Formula, System, Functional, Remark, ⁴⁷Ti Fermi contact term a_iso [MHz], Dipolar hyperfine constant T for ⁴⁷Ti (A∥ = a_iso + 2T) [MHz]
rutile TiO2, "technetium on the titanium site, charge 0, spin 3/2, about D2h symmetry, nucleus: Ti with 6 O at 1.92 to 1.99 Å, 3.57 Å from the atom with the most spin, mean of 4 alike", DD-PBE0 on HSE06 geometries, hardly checked against measurements for such a metal, -0.91, -0.21